{"compound": "amorphous Si3N4 with 4.3 NH2 and 4.3 NH per nm²", "system": "reaction [C11H19O2]* + Ru(EtCp)2 → EtCp* + [C11H19O2]Ru(EtCp) (Ru(EtCp)2 = bis(ethylcyclopentadienyl)ruthenium) at a full inhibitor layer of 2,2,6,6-tetramethyl-3,5-heptanedione (enol) (bound by Hthd + NH2* → C11H19O2* + NH3; 1.7 per nm²), less one molecule per cell,, 1.16 nm² cell, gas at 10 Pa", "method": "transition-state theory on r²SCAN+rVV10", "remark": "not checked against measurements; crowded by its periodic images; from a constrained structure, not a true saddle; its edge-sharing tetrahedra may be unusually reactive; one patch of a glass that a learned potential made; the reference layer relaxed to a lower form; the slab has a lower form; with estimated vibrations", "log10 of the prefactor of the reaction from the adsorbed state in s⁻¹ at 250 °C": 12.9, "log10 of the surface reaction rate constant relative to the adsorbed state, k in s⁻¹, T = 250 °C": -58.9}
{"compound": "bare TiN(100)", "system": "reaction MoCp2H2 → C10H11Mo* + H* (by C-H scission, with the H going to the surface's N; MoCp2H2 = bis(cyclopentadienyl)dihydridomolybdenum), 1.16 nm² cell, gas at 10 Pa", "method": "transition-state theory on r²SCAN+rVV10", "remark": "this method missed its lab check on sticking probabilities; a higher saddle may lie on the way; crowded by its periodic images; the adsorbed molecule has a nearly broken bond; with estimated vibrations", "log10 of the prefactor of the reaction from the adsorbed state in s⁻¹ at 250 °C": 13.2, "log10 of the surface reaction rate constant relative to the adsorbed state, k in s⁻¹, T = 250 °C": 1.3}
{"compound": "clean ruthenium (0001) surface", "system": "reaction Hf(NO3)4 → HfN4O12* (with its ring open) at a full inhibitor layer of butanethiol (bound by BuSH → C4H9S* + ½ H2; 5.7 per nm²), less one molecule per cell,, 10 Pa gas pressure, 1.57 nm² cell", "method": "transition-state theory on r²SCAN+rVV10", "remark": "not checked against measurements; from a constrained structure, not a true saddle; the adsorbed precursor is ionized, so this holds only at about one per cell; the inhibitors move aside, over an unknown barrier; the top may be a constrained point on the way into the layer; with estimated vibrations", "log10 of the prefactor of the reaction from the adsorbed state in s⁻¹ at 250 °C": 12.3, "log10 of the surface reaction rate constant relative to the adsorbed state, k in s⁻¹, T = 250 °C": 12.8}
{"compound": "clean molybdenum (110) surface", "system": "reaction GaCl3 → GaCl2* + Cl* at a full inhibitor layer of butanethiol (bound by BuSH → C4H9S* + ½ H2; 5.9 per nm²), 10 Pa gas pressure, 1.54 nm² cell", "method": "transition-state theory on r²SCAN+rVV10", "remark": "not checked against measurements; from a constrained structure, not a true saddle; other bonds change too; the inhibitors move aside, over an unknown barrier; the top may be a constrained point on the way into the layer; with estimated vibrations", "log10 of the prefactor of the reaction from the adsorbed state in s⁻¹ at 250 °C": 12.1, "log10 of the surface reaction rate constant relative to the adsorbed state, k in s⁻¹, T = 250 °C": -6.6}
{"compound": "methyl-terminated amorphous SiO2 with residual OH (2.8 Si-CH3 and 1.4 OH per nm²), a model of SiOCH", "system": "reaction benzotriazole → C6H4N3* + H* (by N-H scission, opening one of the surface's Si-O bonds), 10 Pa gas pressure, 1.45 nm² cell", "method": "transition-state theory on r²SCAN+rVV10", "remark": "this method missed its lab check on sticking probabilities; one patch of a glass that a learned potential made; the slab may have a lower form; with estimated vibrations", "log10 of the prefactor of the reaction from the adsorbed state in s⁻¹ at 250 °C": 11.6, "log10 of the surface reaction rate constant relative to the adsorbed state, k in s⁻¹, T = 250 °C": -6.1}
{"compound": "bare Cu(111)", "system": "reaction Ru(EtCp)(NC4H4) → Ru(NC4H4)* + EtCp* (Ru(EtCp)(NC4H4) = (ethylcyclopentadienyl)(pyrrolyl)ruthenium), 0.88 nm² cell, gas at 10 Pa", "method": "transition-state theory on r²SCAN+rVV10", "remark": "this method missed its lab check on sticking probabilities; a lower, reacted state exists; crowded by its periodic images; the saddle may be that of another motion; with estimated vibrations", "log10 of the prefactor of the reaction from the adsorbed state in s⁻¹ at 250 °C": 13.5, "log10 of the surface reaction rate constant relative to the adsorbed state, k in s⁻¹, T = 250 °C": -9.6}
{"compound": "clean tungsten (110) surface", "system": "reaction Mo(CO)6 → Mo(CO)5* + CO* at a full inhibitor layer of butylphosphonic acid (bound by BuPO3H2 → PC4H10O3* + ½ H2; 5.4 per nm²), less one molecule per cell,, 10 Pa gas pressure, 1.48 nm² cell", "method": "transition-state theory on r²SCAN+rVV10", "remark": "not checked against measurements; a higher saddle may lie on the way; from a constrained structure, not a true saddle; the inhibitors move aside, over an unknown barrier; the reference layer relaxed to a lower form; with estimated vibrations", "log10 of the prefactor of the reaction from the adsorbed state in s⁻¹ at 250 °C": 10.0, "log10 of the surface reaction rate constant relative to the adsorbed state, k in s⁻¹, T = 250 °C": -11.4}
{"compound": "amorphous Al2O3 with 7.2 OH per 100 Å² of surface", "system": "reaction HfCp2Me2 → Hf(C5H5)2Me* + Me* (HfCp2Me2 = bis(cyclopentadienyl)dimethylhafnium), 10 Pa gas pressure, 1.11 nm² cell", "method": "transition-state theory on r²SCAN+rVV10", "remark": "this method missed its lab check on sticking probabilities; includes a surface proton's move; one patch of a glass that a learned potential made; other bonds change too; the slab has a lower form; with estimated vibrations", "log10 of the prefactor of the reaction from the adsorbed state in s⁻¹ at 250 °C": 13.0, "log10 of the surface reaction rate constant relative to the adsorbed state, k in s⁻¹, T = 250 °C": 2.3}